Crystal & Space group & Case & Method & Remark & Result \\
\hline
gas-phase addition Ta((CH3)3CN)(N(CH3)2)3 + SiH4 → TaH(SiH3NC(CH3)3)(N(CH3)2)3 & - & - & PW6B95-D3(BJ)//ωB97X-D3(BJ) & not checked against measurements & enthalpy of activation at 298 K (singlet pathway, from separated reactants) 35.2 kJ mol⁻¹ \\
wurtzite aluminum nitride & P63mc & Al vacancy (V_Al), charge 0, spin 3/2, about C3v symmetry, nucleus: N with 3 Al at 1.86 Å, 3.36 Å from the atom with the most spin & PBEsol on HSE06 geometries & - & a_iso(¹⁴N) 7.30 MHz; ¹⁴N anisotropic hyperfine constant b (A∥ = a + 2b) 7.93 MHz; ¹⁴N nuclear quadrupole coupling constant 3.38 MHz; Voronoi atomic spin population ρ 0.535 electrons \\